Computed values

Q: What does BEEF-vdW on rescaled rev-vdW-DF2 geometries give for the W_Pt defect 2.3 Å below the Pt(111) surface (remark: the same calculation in rev-vdW-DF2 missed its lab check on pure metals)?
A: The reaction energy ΔE for host + W(s) → W-substituted host + Pt(s) is -1.91 eV.

Q: What does DFT-r2SCAN give for the F dopant at the O site of amorphous In-Zn-O with cation ratio In:Zn = 1:2 (oxygen site, original nearest neighbors: Zn 1.88 Å, In 2.03 Å, In 2.05 Å) (remark: a learned potential made the glass; not checked against measurements; one site in one model)?
A: The reaction energy for filling the oxygen vacancy with ½F₂ (charge state 0 → +1, Fermi level at the CBM, negative if favorable) is -4.14 eV and the reaction energy for filling the oxygen vacancy with ½F₂ (charge state +2 → +1, Fermi level at the CBM, negative if favorable) is -4.79 eV.

Task: estimate the ωB97M-V/C-PCM//B3LYP-D4 result for the aqueous cleavage of the Si-Si bond of Si(SiH3)(CH3)(OH)-SiH3 (a cluster model of silicon with carbon) by OH⁻ (3 added explicit waters, c(etchant) = 1 mol/L, direct no-adduct path instead of the lowest path located) (remark: this method missed its lab check).
Answer: Gibbs free energy barrier at 25 °C (largest rise from the reactants or any preceding minimum) 67.4 kJ mol⁻¹

Task: estimate the r2SCAN-D4/SMD//B3LYP-D4 result for the aqueous cleavage of the Ge-H bond of Ge(GeH3)(OH)2-H (a cluster model of germanium) by water (3 further explicit waters, in pure water, an alternative to the lowest path found, direct path with no adduct) (remark: this method missed its lab check; ωB97M-V's barriers for Ge and SiGe are far above those from measured etch rates).
Answer: Gibbs free energy barrier at 25 °C (largest rise from the reactants or any preceding minimum) 122.6 kJ mol⁻¹

Task: estimate the LAK on r2SCAN geometries result for an O atom (neighbours In at 2.12 Å (which has 5 O), In at 2.15 Å (5 O), In at 2.15 Å (4 O), In at 2.52 Å (6 O); 2.73 Å from the defect) at an O vacancy (charge +1; the missing O was bonded to 3 In; nearest metals In at 1.9 Å, In at 2.0 Å, In at 2.9 Å, In at 3.6 Å and In at 3.7 Å) in glassy In₂O₃ (remark: a learned potential made the glass; it may ionize in a larger cell; this form is never the stable one in HSE06).
Answer: s-like net spin within the atom's PAW radius 0.007 electrons and l = 1 projected spin population in the atom's PAW augmentation sphere 0.044 electrons

Q: What does RPBE ΔSCF on r2SCAN+rVV10 geometries give for an O atom (bonded to C, and to Ir of the surface) of intact adsorbed CF3COOH on Ir(111), with a quarter layer of O in fcc hollows (2×2) (coverage 0.98 per nm²) (remark: not checked against measurements; at best metastable, as a reacted form is lower; a bond of the surface opens)?
A: The O 1s binding energy plus the adsorbate-free surface's work function minus the 1s binding energy of O bonded to C in gaseous CF₃COOH is -3.43 eV.

Task: estimate the unimolecular rate theory on PBE0-D3(BJ) result for gaseous Al(C2H5)2(dmap) (10 Pa in 100 Pa of N2, dmap: 1-dimethylamino-2-propoxide) (remark: the same calculation in ωB97M-V missed its lab check on main-group rates).
Answer: lg(k/s⁻¹) at 100 °C, total for one-step unimolecular decomposition -15.1, lg(k/s⁻¹) at 200 °C, total for one-step unimolecular decomposition -9.2, lg(k/s⁻¹) at 300 °C, total for one-step unimolecular decomposition -5.3, lg(k/s⁻¹) at 400 °C, total for one-step unimolecular decomposition -2.5 and T(k_tot = 0.01 s⁻¹) for one-step unimolecular decomposition 420 °C

Q: What does LAK on r2SCAN geometries give for an O atom (bonded to 2 In and 2 Zn; 3.35 Å from the defect) at interstitial H (charge +1; as a hydroxyl; nearest metals Zn at 2.3 Å, Zn at 2.5 Å, In at 2.7 Å, Zn at 2.7 Å and In at 2.9 Å) in amorphous indium zinc oxide with an atomic In:Zn ratio of 1:1 (remark: such values missed their lab check; a learned potential made the glass; includes a lasting rearrangement of the glass)?
A: The ¹⁷O NMR quadrupolar coupling parameter C_Q is 2.07 MHz.

Q: What does scalar-relativistic PBE0 give for an isolated pair of neutral Y and Tc atoms (lowest electronic state found, head-on collision, by centre-of-mass energy) (remark: not checked against measurements)?
A: The apsis of the collision at 1 eV is 1.717 Å, the apsis of the collision at 3 eV is 1.653 Å, the apsis of the collision at 10 eV is 1.521 Å, the apsis of the collision at 30 eV is 1.349 Å, the apsis of the collision at 100 eV is 1.121 Å and the apsis of the collision at 300 eV is 0.903 Å.

Task: estimate the PBEsol + Boltzmann transport with a constant mean free path result for Rh6Sn5B2 [P-62m] (r2SCAN structure) (remark: the same calculation in r2SCAN missed its lab check).
Answer: ordinary low-field Hall coefficient RH for B ∥ a at 295 K (negative for electrons) 3.23 ×10⁻¹⁰ m³/C, low-field ordinary Hall coeff. (295 K, B ∥ c, n-type negative) -1.59 ×10⁻¹⁰ m³/C and ordinary Hall effect (OHE) coefficient averaged over orientations at 295 K (weak field, negative for electrons) 1.62 ×10⁻¹⁰ m³/C

Q: What does ωB97X-D3(BJ) give for gas-phase protolytic ligand exchange between Zn(C₂H₅)₂ and (CH₃)₂NNH₂ forming Zn(CH₃N(CH₃)NH)(C₂H₅) and C₂H₆?
A: The Zn–C bond distance (reacting bond, first reactant) is 1.96 Å, the Zn–C Mayer bond order in the first reactant (reacting bond) is 0.97, the Hirshfeld charge of Zn in the first reactant is 0.48 e, the internuclear distance of the reacting H–N bond in the second reactant is 1.01 Å and the Mayer bond order (MBO) of the reactive H–N bond in the second reactant is 0.99.

Task: estimate the DFT-r2SCAN result for F on O's site in amorphous In-Ga-Zn oxide (In:Ga:Zn = 5:1:3) (charge +1, as a fluoride ion, with F bonded to Ga at 1.96 Å, Zn at 2.09 Å, Zn at 2.20 Å) (remark: a learned potential made the glass).
Answer: largest harmonic vibrational wavenumber with only the defect atoms free to move 369 cm⁻¹ and Bader charge on that F atom -0.80 e

Q: What does r2SCAN + a Boltzmann size-effect model give for 4H-metallic silver [P6₃/mmc, hexagonal] ((101̄0)-oriented single crystal, current in the (101̄0) plane at 90° to [1̄21̄0], completely diffuse boundary scattering at the surfaces)?
A: The 295 K resistivity of a 5 nm-thick film is 8.48 micro-ohm cm, the 295 K resistivity of a 10 nm-thick film is 5.71 micro-ohm cm and the 295 K resistivity of a 20 nm-thick film is 4.00 micro-ohm cm.

Q: What does DFT-r2SCAN give for an O atom (bonded to 1 In and 2 Ga; to 1 In and 3 Ga without the defect; 3.74 Å from the defect) at interstitial H (charge -1; as a hydroxyl; nearest metals Ga at 2.4 Å, Ga at 2.5 Å, In at 2.7 Å, Ga at 2.8 Å and In at 3.0 Å) in amorphous indium gallium oxide with an atomic In:Ga ratio of 3:1 (remark: such values missed their lab check; a learned potential made the glass; it may ionize in a larger cell; metals trap two of the electrons, and in HSE06 such forms are almost never as stable as charge +1; includes a lasting rearrangement of the glass)?
A: The ¹⁷O NMR quadrupolar coupling parameter C_Q is -4.95 MHz and the asymmetry parameter of the nuclear quadrupole interaction is 0.40.

Q: What does a collision-limit estimate on ωB97M(2)//PBE0-D3(BJ) give for the gas-phase reaction GeCl3(StBu) → GeCl3 + StBu (remark: not checked against measurements)?
A: The log10 of an upper bound on the high-pressure rate constant in s⁻¹ at 200 °C is -14.5, the log10 of an upper bound on the high-pressure rate constant in s⁻¹ at 300 °C is -8.5 and the log10 of an upper bound on the high-pressure rate constant in s⁻¹ at 400 °C is -4.3.

Q: What does DFT-HSE06 give for P_Te in α-diarsenic tritelluride [C2/m, monoclinic] (Wyckoff position 4i, 3-fold coordinated by As, average bond length 2.80 Å)?
A: The nearest-neighbour P–As distance, charge state -1 is 2.37 Å and the magnitude of the P displacement from its lattice site for defect charge -1 is 0.27 Å.

Q: What does G0W0 from r2SCAN + r2SCAN relaxation energies give for Ni_Be in wurtzite beryllium monoxide [P6₃mc, hexagonal] (remark: less sure for a partly filled d or f shell; the host's gap may be too narrow; not converged with the cell's size; not checked against measurements)?
A: The trap level Et − Ev (−1/−2) is 9.02 eV.

Task: estimate the PBE0-D3(BJ)//ωB97X-D3(BJ) result for the gas-phase dissociative ionization e⁻ + AlH3(NH3) → AlH2(NH3) + H⁺ + 2 e⁻ (remark: not checked against measurements).
Answer: thermochemical threshold at 0 K 17.16 eV

Task: estimate the transition-state theory on ωB97M(2)//PBE0-D3(BJ) result for the gas-phase reaction Sn(NEt2)4 → Sn(NHEt)(NEt2)3 + C2H4 (remark: not checked against measurements).
Answer: log10 of the first-order rate coefficient at the high-pressure limit, in s⁻¹, at 200 °C -15.9, log10 of the first-order rate coefficient at the high-pressure limit, in s⁻¹, at 300 °C -10.8 and log10 of the first-order rate coefficient at the high-pressure limit, in s⁻¹, at 400 °C -7.1

Task: estimate the ωB97M-V//ωB97X-D3(BJ) result for the gas-phase silylation Rh(hfac)(CO)2 + SiH4 → Rh(SiH3)(CO)2 + Hhfac (Hhfac: hexafluoroacetylacetone (enol), hfac: hexafluoroacetylacetonate) (remark: not checked against measurements).
Answer: enthalpy of reaction at 298 K 112.8 kJ mol⁻¹, reaction Gibbs free energy (T = 100 °C, p = 1 bar) 88.6 kJ mol⁻¹, reaction Gibbs free energy (T = 200 °C, p = 1 bar) 81.9 kJ mol⁻¹, reaction Gibbs free energy (T = 300 °C, p = 1 bar) 75.1 kJ mol⁻¹ and reaction Gibbs free energy (T = 400 °C, p = 1 bar) 68.4 kJ mol⁻¹

Q: What does HISS give for interstitial H in 4H-SiC [P63mc] (net spin 0 μB at charge +1 and 1 μB at charge 0) (remark: one charge is never the lowest (negative U); one vibration describes it poorly; such barriers missed their lab check, and real ones can be far lower)?
A: The classical activation energy for hole capture at charge 0, from the CC diagram is 0.02 eV.

Task: estimate the DFT-HSE06 result for the Fᵢ–W_In pair in indium gallium zinc oxide [P2/m, monoclinic] (ordered cation sublattice, most stable configuration taken separately for each charge state) (remark: the supercell may bias an open shell's anisotropy; not checked against measurements).
Answer: Fermi level above EV at which the stable charge state changes between +2 and +1, for a hydrostatic volume change of -1.5% 2.295 eV, Fermi level above EV at which the stable charge state changes between +2 and +1, for a hydrostatic volume change of +1.5% 2.432 eV, (+2/+1) charge transition level above the VBM at -2% biaxial strain in the (001) plane 2.532 eV, (+2/+1) charge transition level above the VBM at +2% biaxial strain in the (001) plane 2.256 eV, defect level E(+2/+1) − Ev, uniaxially stressed along [100] to -1% strain 2.430 eV and defect level E(+2/+1) − Ev, uniaxially stressed along [100] to +1% strain 2.304 eV

Task: estimate the transition-state theory on r2SCAN-D4//PBE0-D3(BJ) result for the gas-phase reaction SiMe2Cl2 + H2O → SiMe2Cl(OH) + HCl (remark: not checked against measurements; the barrier from the reactants' complex may be much higher).
Answer: lg(k′/s⁻¹) at 200 °C and 100 Pa coreactant partial pressure, pseudo-first-order -4.2, lg(k′/s⁻¹) at 300 °C and 100 Pa coreactant partial pressure, pseudo-first-order -3.1 and lg(k′/s⁻¹) at 400 °C and 100 Pa coreactant partial pressure, pseudo-first-order -2.3

Task: estimate the rev-vdW-DF2 result for an ordered monolayer of the phosphonic acid C18H39O3P (R-PO(OH)2 → RPO3H* + H*, R = octadecyl, H* on a surface anion) on bare anatase TiO2(101) (2.58 molecules per nm², 1 per cell).
Answer: number of tail bonds in the gauche conformation 0 per cell, mean number of adsorbate–substrate bonds 2 per molecule and mean molecule–substrate oxygen–titanium bond distance 2.04 Å